[r²SCAN+rVV10] monoclinic zirconium disulfide (ZrS2) (space group P2_1/m, #11): theoretical smallest direct gap = 1.539 eV
[r2SCAN] Y3PTe2 (space group P-3m1), (10-10) surface, 3.6 Å film (remark: doubtful): density of states within about 0.2 eV of the Fermi level = 0.632 states/eV per atom
[HSE06] Rb2Na3Br5 (space group C2/m), (010) surface, 4.5 Å film: ionization potential = 6.64 eV
[PBEsol] marcasite-type platinum dibismuthide, (001) face, thickness t = 10.4 Å: surface energy = 0.90 J/m²